Simulation summary

crystal	functional	remark	result
crystalline CdW on amorphous HfO2, with 7 interfacial O atoms per nm²	r²SCAN	a learned potential made the glass; this method failed its lab check	eWF 4.592 eV
P-4m2 InGaAs2(100) [zincblende (110)] on R-3 Ba2BiSbO6(11-20)	r²SCAN+rVV10	-	work of separation W_sep 0.78 J/m2; shortest interatomic distance across the interface 1.79 Å; interfacial dipole 0.53 eV